Calculated properties

ωB97M-V//ωB97X-D3(BJ) predicts that the gas-phase dissociative electron attachment e⁻ + Cr(C2Me2)(CO)4 → Cr(CO)4⁻ + MeC≡CMe (C2Me2: 2-butyne) (remark: not checked against measurements) has a thermochemical threshold Eth(0 K) of 0.42 eV.

HSE06 on r2SCAN geometries gives an O atom (bonded to 1 In and 2 Ga; 3.99 Å from the defect) at interstitial H (charge +1; as a hydroxyl; nearest metals Ga at 2.4 Å, Ga at 2.4 Å, In at 2.8 Å, In at 2.9 Å and Ga at 3.0 Å) in amorphous In-Ga mixed oxide with a molar In-to-Ga ratio of 1:1 (remark: such values missed their lab check; a learned potential made the glass; includes a lasting rearrangement of the glass) a C_Q(¹⁷O) of 5.13 MHz.

PBEsol on r2SCAN+rVV10 geometries gives a ferroelectric Pca2_1 Hf0.5Zr0.5O2(001) film sandwiched between N-terminated TiN(111) electrodes under short-circuit conditions (8 cation planes thick, ordered alloy, rock-salt TiN strained to fit the film, abrupt single-domain model, polarization counted from cubic fluorite, with 1/2 O added and 1/2 H added for each outermost cation at its top interface, polarized away from the top interface) (remark: the same calculation in HSE06 missed its lab check; an electrode reconstructed) an EC − EF at the interface that the polarisation points away from of 2.93 eV, an electron injection barrier at the electrode to which the polarization points of 3.96 eV, a hole barrier height for polarization directed away from the interface of 1.16 eV and a hole Schottky barrier height with polarization pointing toward the interface of 0.14 eV.

r2SCAN+rVV10 predicts that the reaction O(surface) + Br2(g) → 2 Br(surface) + 1/2 O2(g) on initially bare monoclinic WO3(001), after replacing 3.7 O per nm² by 2 Br each (1.08 nm² cell) (remark: not checked against measurements) has a mean ΔE_rxn from zero up to this coverage of 0.55 eV.

PBEsol ΔSCF on r2SCAN geometries gives S on C's site next to a vacancy of C in C (Fd-3m) (charge -2, atom: S with 6 C at 2.00 Å, part of the defect) (remark: such values missed their lab check, which had only other elements; one k-point can split like atoms by about 0.3 eV) a S 2p core-level shift with respect to S_C in the +2 charge state of -7.75 eV.

r2SCAN+rVV10 gives the reaction Al-O + NH3 → Al-NH2 + H-O of one molecule with one Al-O bond in amorphous LaAlO3 (at one 1.78 Å bond picked for a low transition state, with the attacked Al bonded to 4 O, and the leaving O to 2 Al and 2 La at angles of 99°, 109° and 136° to the bond) (remark: a learned potential made the glass; other bonds change too; includes a lasting rearrangement of the glass) a ZPE correction to the energy of the unreacted molecule next to the bond (relative to the free gas and bare glass) of 0.13 eV, a ZPE(TS) − ZPE(free gas) − ZPE(empty glass) of -0.02 eV and a zero-point energy correction to the reaction energy (relative to the free gas and the empty glass) of 0.08 eV.

RPBE//r2SCAN+rVV10 gives the reaction SiH3* → SiH2* + H* (further dissociation; following SiH4 → SiH3* + H*; the grafted Si is bonded to one Pt of the surface) on bare Pt(111) (1.07 nm² cell) (remark: not checked against measurements; its electronic state is in doubt) an E_rxn of -0.77 eV.

hybrid DFT (HSE06) gives the N–N complex (N_O–N_O) in argutite (germania) (charge -1, spin 1/2, about C1 symmetry, nucleus: N with 3 Ge at 1.90 to 1.92 Å, part of the defect and with the most spin) a ¹⁴N isotropic hyperfine coupling constant of 32.8 MHz, an axial part b of the ¹⁴N hyperfine interaction (A∥ = a_iso + 2b) of 40.4 MHz, a ¹⁴N nuclear quadrupole coupling constant of 3.49 MHz, a nuclear quadrupole coupling asymmetry η of 0.25, a net spin within the atom's Voronoi cell of 0.845 electrons and a spin-up minus spin-down s occupation in the atom's PAW sphere of 0.022 electrons.

hybrid DFT (HSE06) gives the Ge–Li complex (Ge_Ga–Li_Ga) in α-gallium(III) nitride (in its lowest form at each charge) (remark: not checked against measurements) a lowest principal elastic dipole moment at charge +1 and EF = Ev (positive sign: defect expands the lattice) of -0.2 eV, a median eigenvalue of Pij for q = +1 and EF = Ev (positive = lattice expansion) of 3.1 eV and an elastic dipole tensor, max. principal value (q = +1, EF at VBM, > 0 for expansion) of 6.6 eV.

CCSD(T)//ωB97X-D3(BJ) predicts that the gas-phase dissociative electron attachment e⁻ + Ti(MeCp)H3 → TiH3 + MeCp⁻ (remark: not checked against measurements; some of this molecule's thresholds have a large triples correction) has a thermochemical threshold Eth(0 K) of 2.63 eV.

DFT (r2SCAN) predicts that a Zn atom (bonded to 4 O; 3.81 Å from the defect) at an O vacancy (charge +2; the missing O was bonded to 2 Ga and 1 Zn; nearest metals Zn at 1.5 Å, Ga at 2.1 Å, Ga at 2.9 Å, Zn at 3.1 Å and Ga at 3.3 Å) in amorphous Ga-Zn mixed oxide with a molar Ga-to-Zn ratio of 1:1 (remark: such values missed their lab check; a learned potential made the glass; includes a lasting rearrangement of the glass) has a ⁶⁷Zn quadrupole coupling constant (C_Q) of 30.6 MHz and an asymmetry parameter of the nuclear quadrupole interaction of 0.47.

optB86b-vdW predicts that a 6-layer WSe2 slab with layer registry AbA BcB CaC AbA CaC AbA, anions in capitals (sites lettered from the bottom, anions in capitals) (remark: not checked against measurements) has an energy of the valence band top measured from the vacuum level above of -5.076 eV and an energy of the conduction band bottom with the top-side vacuum level set to zero of -4.034 eV.

DFT (r2SCAN) predicts that CdTe (F-43m) (in uniaxial strain normal to (100), lateral lattice held) has a min. phonon freq. (24% tensile strain, small-supercell q-points, excl. Γ acoustic modes, imaginary if < 0) of 0.88 THz.

RPBE//rev-vdW-DF2 predicts that Ru(CH2CHCHCH2)(CO)3 adsorbed on Ru(0001) precovered with 7.5 CO per nm² (1.59 nm² cell) (remark: the same calculation in rev-vdW-DF2 missed its lab check on clean surfaces) has an E_ads (negative if bound) of 0.78 eV.

r2SCAN+rVV10 predicts that the etch step (*Si)2(*SiBr)SiBr + HF(g) → (*Si)2SiBrF + *SiHBr (HF breaking the Si-Si dimer bond) on Si(100)-(2×1), with one Br on each dimer atom (1.18 nm² cell) (remark: this method missed its lab check on barriers) has an activation energy from the adsorbed state of 1.97 eV, a barrier height relative to the separated reactants of 1.72 eV, an Ea (reverse) of 1.98 eV and an overall activation barrier ΔE‡ (largest uphill difference between any state and a subsequent one) of 1.97 eV.

rev-vdW-DF2 gives BN (boron nitride) (P6_3/mmc, #194) (layered hexagonal structure, in shear on (0001) along [2-1-10], other stresses relaxed) (remark: not checked against measurements) an engineering shear strain γm corresponding to the stress maximum of 10.5 %.

DFT (r2SCAN) predicts that interstitial H in amorphous In-Ta oxide (In:Ta = 5:1) (charge -1, with H bonded to In at 1.84 Å, In at 2.13 Å, and 2.57 Å from the nearest O) (remark: a learned potential made the glass; this method's wavenumbers just missed their lab check) has a highest hydrogen mode frequency, harmonic of 1418 cm-1 and a Bader charge of H of -0.44 e.

PBEsol on rescaled r2SCAN geometries predicts that one Ar atom captured by the O monovacancy in IrO2 (iridium dioxide) (P4_2/mnm, #136) (Ar next to 3 Ir and 6 O, including the vacancy's formation, Ar taken from Ar gas, removed O referred to the pure element) (remark: not checked against measurements) has a solution energy without ZPE correction of 8.50 eV and a dissolution energy with r2SCAN zero-point correction of 8.55 eV.

r2SCAN+rVV10 gives the band of the O-H stretch of hydrogen-bonded OH bonded to Si (the highest in wavenumber of 3 such; one mode per cell) at the reacting site after the step O-H* + SiMe3(NEt2) → O-SiMe2(NEt2)* + CH4 on OH-terminated amorphous SiO2 (4.1 OH nm⁻²) (1.5 nm² cell) (remark: one small patch, and a learned potential made the glass; the product may have lower forms) a bond length averaged over the stretching bonds of 0.979 Å, an axial component of the bond's Cartesian interatomic force constant of 41.1 eV/Å² and a hydrogen-bonded H···O separation of 1.82 Å.

r2SCAN ΔSCF predicts that the Y–O complex (Y_Al–O_i) in alpha-aluminum oxide (R-3c, #167) (charge 0, atom: Y with 7 O at 2.08 to 2.36 Å, part of the defect) (remark: such values missed their lab check, which had only other elements) has an Y 3d core-level shift with respect to Y_Al in the 0 charge state of -0.15 eV, an Y 3d BE shift due to initial-state effects, relative to the Y-on-Al defect at q = 0 of -0.14 eV and an Y 3d XPS shift due to final-state effects (referenced to yttrium substituting for aluminum in the 0 charge state) of -0.01 eV.

r2SCAN+rVV10 gives a Re monomer on bare AlN(10-10) (remark: this method missed its lab check on metal adatoms; functionals disagree on its spin) an E_ads (vs. isolated atom, negative = bound) of -2.735 eV.

HSE06 ΔSCF on r2SCAN geometries gives a metal with a share of the trapped electrons at interstitial H (charge -1; with two electrons trapped on metals) in amorphous InGaZnO_x (In/Ga/Zn molar ratio 2/1/2) (remark: not checked against measurements; a learned potential made the glass; without the cell's charged background, about 0.2 eV higher per unit of positive charge; most sites may ionize in a larger cell; some sites aren't minima in HSE06; most sites include a lasting rearrangement of the glass; most sites are probably less stable than at charge +1) a mean In 3d core-level binding-energy shift over 34 In sites (relative to the In mean in the defect-free film) of -0.57 eV, an In 3d binding energy minus its mean value in the defect-free film (minimum over 34 In sites) of -1.05 eV, an In 3d core-level binding energy shift relative to the In average in the defect-free film (maximum over 34 sites where the atom is In) of 0.01 eV, an average In 3d binding energy shift of the 8 In atoms coordinated by 3 O, with respect to the In average in the defect-free film of -0.52 eV, an average In 3d binding energy shift of the 16 In atoms coordinated by 4 O, with respect to the In average in the defect-free film of -0.68 eV and an average In 3d binding energy shift of the 9 In atoms coordinated by 5 O, with respect to the In average in the defect-free film of -0.41 eV.

optB88-vdW predicts that P (phosphorus) (Cmce, #64) (black-phosphorus-type structure, axes a < c < b, in tension along [001], other stresses relaxed) (remark: the same calculation in r2SCAN+rVV10 missed its lab check) has an ideal tensile strength (first maximum of the true stress) of 7.24 GPa.

DFT (r2SCAN) gives an In atom (neighbours O at 2.05, 2.06, 2.11 and 2.23 Å; H at 2.10 Å; nearest metal In at 3.30 Å; 2.1 Å from the defect) at an O vacancy holding two H (charge +2; as one H on metal and a hydroxyl; the missing O was bonded to 4 In; nearest metals In at 2.2 Å, In at 2.2 Å, In at 2.2 Å, In at 2.7 Å and In at 3.8 Å) in amorphous In-Ga mixed oxide with a molar In-to-Ga ratio of 3:1 (remark: such values missed their lab check, which had only other elements; a learned potential made the glass) a ¹¹⁵In quadrupolar coupling constant C_Q of 165 MHz and an asymmetry parameter of the nuclear quadrupole interaction of 0.72.

DFT (r2SCAN) gives a Ga atom (bonded to 4 O; 2.59 Å from the defect) at interstitial H (charge +1; as a hydroxyl; nearest metals Zn at 2.4 Å, Zn at 2.4 Å, Zn at 2.5 Å, Ga at 2.6 Å and Zn at 2.6 Å) in amorphous InGaZnO_x (In/Ga/Zn molar ratio 1/3/6) (remark: not checked against measurements; a learned potential made the glass; without the cell's charged background, about 0.2 eV higher per unit of positive charge; with the core hole its sign may differ) a Ga 1s BE shift (initial state only) vs. mean Ga BE of the defect-free film of -0.03 eV and a defect-induced initial-state shift in the Ga 1s binding energy of the same atom of -0.11 eV.

r2SCAN+rVV10 gives the reaction Zn-O + HCl → Zn-Cl + H-O of one molecule with one Zn-O bond in amorphous Zn2SiO4 (at one 1.92 Å bond picked for a low transition state and for a low product, with the attacked Zn bonded to 4 O, and the leaving O to 1 Si and 2 Zn at angles of 94° and 153° to the bond, before the molecule comes) (remark: a learned potential made the glass) a Bader charge on the attacked Zn atom of 1.35 e and an AIM charge on the departing oxygen atom of -1.49 e.

r2SCAN+rVV10 gives the band of the bend of NH bonded to Hf and Si (one mode per cell) at the reacting site after the step N-H* + N-HfCl3* → (N)2HfCl2* + HCl (earlier: HfCl4 binds at N-H and loses Cl as HCl) on (0001)-oriented β-Si3N4 with 6.0 NH2 and 6.0 NH surface species per nm² (1.5 nm² cell) (remark: such values missed their lab check in r2SCAN+rVV10; the product may have lower forms) a harm. freq. of 1059 cm-1.

r2SCAN+rVV10 gives an isolated H2 molecule on a perfect, unsupported 1H-MoS2 monolayer (in its physisorption well) a total spin magnetic moment of 0.00 Bohr magnetons.

DFT (PBEsol) predicts that the band of the Zr-O stretch of O bonded to Hf and Zr (mixed with the antisymmetric Zr-O stretch of O bonded to Hf and three Zr; one mode per cell) at the reacting site after the step O-HfCl3* + H2O → O-HfCl2(OH)* + HCl (earlier: HfCl4 binds at O-H and loses Cl as HCl) on hydroxylated (-111) face of monoclinic-phase ZrO2 with bridge-bonded OH at an areal density of 4.5 nm⁻² (1.3 nm² cell) (remark: the product may have lower forms) has a bond length averaged over the stretching bonds of 1.987 Å.

RPBE predicts that BAs (boron arsenide) (F-43m, #216) (in biaxial tension in (111), equal strains in the plane, free along its normal) has an average in-plane true stress at 12% biaxial strain of 22.2 GPa, an average in-plane true stress at 14% biaxial strain of 23.4 GPa, an average in-plane true stress at 16% biaxial strain of 24.0 GPa, an average in-plane true stress at 18% biaxial strain of 24.2 GPa, an average in-plane true stress at 20% biaxial strain of 24.1 GPa and an average in-plane true stress at 22% biaxial strain of 23.8 GPa.

harmonic transition-state theory on RPBE//rev-vdW-DF2 gives the decomposition of SiI3OCH(CH3)2* into SiI2OCH(CH3)2* and I* over Si/Ti-terminated TiSi2(131) in the C54 phase (lattice constants ordered a < b < c) (remark: an adsorbate has partly split; it probably has a faster way to split) a decadic logarithm of the forward rate coefficient in s⁻¹ at 200 °C of 12.1, a decadic logarithm of the forward rate coefficient in s⁻¹ at 300 °C of 12.1 and a decadic logarithm of the forward rate coefficient in s⁻¹ at 400 °C of 12.1.

r2SCAN+rVV10//rev-vdW-DF2 predicts that the reaction SiCl3OC(CH3)(CHC(CH3)(O))* → SiCl2OC(CH3)(CHC(CH3)(O))* + Cl* on Ni/Si-terminated NiSi(010) (axes b < a < c) (remark: the same calculation in rev-vdW-DF2 missed its lab check; a lower, chelated state may have been missed) has a forward barrier Ea,fwd, referenced to the adsorbed reactant of 0.77 eV.